First-principles data

[HSE06] O vacancy near the SiO2 interface on the polar faces of 4H-SiC (model 3), 1.1 Å deep in amorphous SiO2 measured from interface 1, SiO2 on the (0001) Si face of 4H-SiC, site bonded to 2 Si atoms (remark: one site in one model; this method missed its lab check): isotropic Si-29 hyperfine coupling of the atom with the most spin (charge state +1) = -1120.9 MHz
[r²SCAN+rVV10] a 4-atom Ta cluster on β-Si3N4(10-10) with 4.5 NH2 and 4.5 NH per nm² (remark: this method missed its lab check; reactions weren't searched for, so a lower one may exist): energy of a form that breaks surface bonds, relative to the lowest intact form = -1.94 eV
[PBE0-D3(BJ) on r²SCAN+rVV10 geometries] amorphous silicon oxyfluoride (SiOF) whose F atomic fraction is 7% (represented by Si36F8O68), reaction Si-O + HBr → Si-Br + H-O of one molecule with one Si-O bond, attack on Si bonded to 1 F and 3 O, at one 1.62 Å bond chosen for a low-energy TS, the leaving O linking 2 Si at 122° (remark: the same calculation in r2SCAN+rVV10 missed its lab check on reaction energies; the glass is a bond-switching model; the attacked bond doesn't fully break): reaction energy (from the free gas and the empty glass, negative if favourable) = 0.50 eV
[rev-vdW-DF2] aminated monoclinic HfO2(001), with 3.8 bridging NH2 and 3.8 bridging OH per nm², band of the symmetric N-H stretch of weakly hydrogen-bonded NH2 bonded to two Hf (one mode per cell) at the reacting site after the step N-H* + MoO2Cl2 → N-MoO2Cl* + HCl, 1.1 nm² cell (remark: not checked against measurements; the product may have lower forms): infrared intensity (per cell, field normal to the surface) = 8.7 km/mol
[HSE06-D3(BJ)//r²SCAN+rVV10] Ge(111) surface with each topmost Ge atom bonded to one H atom, etch step (*Ge)Ge(OH)3 + HF(g) → *GeH + GeF(OH)3(g) (HF breaking the last Ge-Ge back bond), simulation box with 1.25 nm² in-plane area (remark: not checked against measurements): adsorption energy before reaction (negative if bound) = -0.57 eV, reaction energy (from the separated reactants to the separated products) = 0.30 eV, reaction energy (from the separated reactants to the adsorbed products, before desorption) = -0.02 eV, desorption energy of the gaseous product = 0.32 eV
[RPBE//r²SCAN+rVV10] clean AlAs (110), neutral Sb atom on As's site, slab model with a 1.36 nm² lateral cell (remark: r2SCAN+rVV10 missed its lab check): segregation energy from the sixth atomic layer to the top atomic layer (negative if favourable) = -0.46 eV, segregation energy from the sixth atomic layer to the second atomic layer (negative if favourable) = -0.07 eV, segregation energy from the sixth atomic layer to the third atomic layer (negative if favourable) = -0.10 eV, segregation energy from the sixth atomic layer to the fourth atomic layer (negative if favourable) = -0.01 eV
[PBEsol on HSE06 geometries] α-Al2O3 (R-3c, rhombohedral), Y–Ge complex (Y_Al–Ge_Al), charge 0, spin 1/2, about C3 symmetry, nucleus: O with 4 Al at 1.86 to 2.00 Å, 4.73 Å from the atom with the most spin, mean of 3 alike (remark: this charge is never the stable one): isotropic ¹⁷O hyperfine coupling a = -5.37 MHz, axial ¹⁷O hyperfine coupling b (A∥ = a + 2b) = -0.68 MHz, quadrupole coupling eQVzz/h of ¹⁷O = 2.35 MHz, net spin on the atom (in its Voronoi cell) = 0.005 electrons
[r²SCAN+rVV10] platinum adatom on free-standing single-layer 1T-ZrS2 (remark: one charge is never the lowest in HSE06 (negative U); such values missed their lab check): transition level above valence band (+1/0) = 0.14 eV, transition level below conduction band (+1/0) = 1.39 eV, transition level relative to the vacuum level (+1/0) = -6.66 eV
[RPBE//rev-vdW-DF2] surface reaction Ru(CO)5(ads) → Ru(CO)4(ads) + CO(ads) on NH-covered Ru(0001) (7.5 NH per nm²), slab area 1.59 × 10⁻¹⁴ cm² per cell (remark: the layer has a lower arrangement that the search missed; the top lies below the separated reactants or products): energy of the transition state less that on the clean surface, both relative to the gas = 0.57 eV
[DD-RSH-CAM] Si2CN4 (Aea2, orthorhombic), Ca at the C position (Ca_C) (remark: this charge state isn't settled): distance from the Ca atom to its nearest neighbour, N (charge +2) = 2.49 Å, displacement of the Ca atom from the lattice site (charge +2) = 2.14 Å, distance from the Ca atom to its nearest neighbour, N (charge -1) = 2.22 Å, displacement of the Ca atom from the lattice site (charge -1) = 1.89 Å, distance from the Ca atom to its nearest neighbour, N (charge -2) = 2.06 Å, displacement of the Ca atom from the lattice site (charge -2) = 1.76 Å
[HSE06 on r²SCAN geometries] amorphous ternary oxide containing gallium and zinc in a mole ratio of 2 to 1, Zn atom (bonded to 4 O; 3.88 Å from the defect) at an O vacancy with one H 2.5 Å away (charge -1; as H on metal; the missing O was bonded to 2 Ga and 2 Zn; the metals nearest to the vacant site are Zn at 1.6 Å, Ga at 2.1 Å, Ga at 2.2 Å, Zn at 2.4 Å and Ga at 3.6 Å) (remark: such values missed their lab check; a learned potential made the glass; metals trap two of the electrons): quadrupole coupling C_Q of ⁶⁷Zn = -21.9 MHz
[LAK on r²SCAN geometries] amorphous ternary oxide containing gallium and zinc in a mole ratio of 1 to 5, Zn atom (bonded to 5 O; 3.90 Å from the defect) at an O vacancy (charge 0; the missing O was bonded to 2 Ga and 1 Zn; nearest metals Ga at 1.5 Å, Ga at 1.5 Å, Zn at 2.1 Å, Zn at 3.0 Å and Zn at 3.4 Å) (remark: such values missed their lab check; a learned potential made the glass; the sign means little, as η is near 1): quadrupole coupling C_Q of ⁶⁷Zn = -18.3 MHz